Calculated properties

MACE-MPA-0 (machine-learned potential) predicts that the point defect Ga(Si) in AlNaSi [P4/nmm] (1/8 substitution) has an energy of substitution of 0.10 eV. DFT-PBEsol gives the point defect S(O) in LiNbO3-type lithium tantalate (1/24 substitution) (remark: doubtful: the cell isn't fully relaxed) an energy of substitution of 4.34 eV. DFT-PBEsol gives the point defect In(Hg) in HgLiCsSe2 [Cmme] (1/6 substitution) an energy of substitution of 0.83 eV. PET-MAD-S 1.6 (machine-learned potential) predicts that the point defect W(Hf) (18-fold site) in Ni12Hf2P7 [P-6] (1/4 substitution) has an energy of substitution of 3.37 eV. r2SCAN+rVV10 predicts that the point defect Ag(Li) (site 1 of 2) in SnZnLi2Se4 [Pc] (1/8 substitution) (remark: doubtful: it includes the strain energy of another functional's geometry) has an energy of substitution of 2.10 eV. DFT-PBEsol gives P substituting for Ge in LaYGeSe [R3m] (1 in 7) an energy of substitution of -1.85 eV. N12 gives the point defect Ge(Al) in AlIn5 [Fmmm] (1/4 substitution) (remark: doubtful: it includes the strain energy of another functional's geometry) an energy of substitution of -0.01 eV. vdW-DF-cx predicts that the point defect Sb(Sn) in SnZrS2Se2 [P-3m1] (1/4 substitution) (remark: doubtful: it includes the strain energy of another functional's geometry) has an energy of substitution of 1.02 eV. PET-OMat-S (machine-learned potential) predicts that Na substituting for Ti (site 2 of 2) in D024 TiPt3 [P63/mmc] (1 in 8) has an energy of substitution of 2.52 eV. DFT-HSE06 predicts that the point defect As(P) (site 3 of 3) in In7NP6 [Cm] (1/12 substitution) has an energy of substitution of 0.01 eV. r2SCAN+rVV10 predicts that the point defect Sb(Te) (site 1 of 5) in Zn2Cd4STe5 [Cm] (1/15 substitution) has an energy of substitution of 1.80 eV. MACE-MPA-0 (machine-learned potential) gives Cr-site vanadium in HfCrCN [Cm] (1/8 substitution) an energy of substitution of -1.22 eV. N12 predicts that the point defect As(S) (site 1 of 2) in Zn4S2SeTe [Pm] ((001) biaxial strain ε = -2.4% (a {10-10} plane of the underlying hexagonal structure), substituted fraction 1/8) (remark: doubtful: it includes the strain energy of another functional's geometry) has an energy of substitution of 1.98 eV. DFT (LDA) predicts that Al substituting for Ga (site 4 of 5) in InGa5PAs5 [Pm] (1 in 10) (remark: doubtful: it includes the strain energy of another functional's geometry) has an energy of substitution of -0.31 eV. DFT-HSE06 predicts that the point defect As(Te) in a sheet of WSTe (1/12 substitution) (remark: doubtful: it includes the strain energy of another functional's geometry) has an energy of substitution of 0.94 eV. DFT-HSE06 predicts that the point defect Ge(Mo) in 2H-molybdenum disulfide [P63/mmc] (1/8 substitution) (remark: doubtful: it includes the strain energy of another functional's geometry) has an energy of substitution of 5.81 eV. SevenNet-l3i5 (machine-learned potential) predicts that the point defect Be(Al) (next to 4 As) in Al4PAs3 [P-4m2] (1/16 substitution) has an energy of substitution of 0.51 eV. DFT-PBEsol predicts that the point defect Cu(Co) (site 3 of 3) in NiPd2Pt2Co3 [P-4m2] (1/12 substitution) has an energy of substitution of -0.16 eV. DFT-PBEsol gives Fe substituting for Ru in Ti2TaRu4Al [P4/mmm] (1 in 16) an energy of substitution of 0.67 eV. DFT-r2SCAN gives Hf substituting for Y in YNi5B2 [Immm] (1 in 4) an energy of substitution of 0.02 eV. DFT-HSE06 predicts that S substituting for O (next to 1 Ti) in Ba3ZrTi2O9 [Amm2] (1 in 18) (remark: doubtful: it includes the strain energy of another functional's geometry) has an energy of substitution of 3.35 eV. DFT-HSE06 gives the point defect C(N) (site 2 of 2) in Ti5ScN6 [C2/m] (1/24 substitution) (remark: doubtful: it includes the strain energy of another functional's geometry) an energy of substitution of 1.51 eV. DFT-PBEsol gives the point defect Zr(Nb) in NbBiBa2O6 [I4/m] (1/4 substitution) an energy of substitution of -0.20 eV. DFT-HSE06 predicts that the point defect As(Sn) in Sn2Ru [I4/mcm] (1/16 substitution) (remark: doubtful: it includes the strain energy of another functional's geometry) has an energy of substitution of 0.01 eV.